r²SCAN+U+rVV10 gives Co2(TeO3)Cl2 (P21/m) an EFG Vzz (Te) of -45.5 ×10²¹ V/m² and an EFG asymmetry (Te) of 0.11. r²SCAN+U+rVV10 predicts that CsAgCoCl4 (P21/m) has a Cs 5p electron count per atom (filled states) of 6.0, a mean energy of the filled cesium 5p states measured from the valence band edge of -6.93 eV, an Ag 4d electron count per atom (filled states) of 9.9, a mean energy of the filled silver 4d states measured from the valence band edge of -1.61 eV, a Co 3d electron count per atom (filled states) of 7.2 and a mean energy of the filled cobalt 3d states measured from the valence band edge of -3.25 eV. r2SCAN predicts that Zr5Se4 (I4/m) has an enthalpy of formation of -1.3 eV/atom. r2SCAN gives MgPtZn11 (C2/m) a real part of the dielectric function at 633 nm of -21 and an optical dielectric constant (imaginary part, 633 nm) of 27. r2SCAN predicts that YCu5Al (Pnma) has a ρλ along the worst axis of 18.1 ×10⁻¹⁶ Ω m². r2SCAN predicts that NaCaScF6 (P42nm) has an EFG Vzz (Na) of 0.56 ×10²¹ V/m², an EFG asymmetry (Na) of 0.75, an absolute value of the nuclear quadrupole coupling constant of sodium of 1.41 MHz, a highest Na NQR frequency of 0.768 MHz, an EFG Vzz (Ca) of 2.11 ×10²¹ V/m² and an EFG asymmetry (Ca) of 0.14. r2SCAN predicts that RbTlPb2F6 (Amm2) has a volume per atom of 21 A^3/atom. r²SCAN+rVV10 predicts that C11H11F3N2O3S (P-1) has a dNN(C–H) of 1.08 Å, a dNN(C–N) of 1.32 Å, a dNN(C–F) of 1.33 Å, a smallest carbon–carbon separation d_min of 1.38 Å, a dNN(O–S) of 1.42 Å and a dNN(C–O) of 1.43 Å. r2SCAN gives Cu4AuZn3 (Pmma) an average net Bader charge per Cu atom of -0.01 e, an average net Bader charge per Au atom of -0.70 e and an average net Bader charge per Zn atom of 0.25 e. r²SCAN+rVV10 predicts that C16H13Br4N (P-1) has a dNN(C–H) of 1.08 Å, a smallest carbon–carbon separation d_min of 1.38 Å, a dNN(C–N) of 1.38 Å and a dNN(C–Br) of 1.89 Å. r2SCAN gives SmCuSb2 (P4/nmm) an average interband contribution to Im(ε) in the 800–2500 nm range of 17. r²SCAN+rVV10 gives C22H32Na2O16 (P-1) a mean Bader atomic volume of sodium of 8.1 Å3, a mean Bader atomic volume of hydrogen of 3.5 Å3, a mean Bader atomic volume of carbon of 10.3 Å3 and a mean Bader atomic volume of oxygen of 18.2 Å3.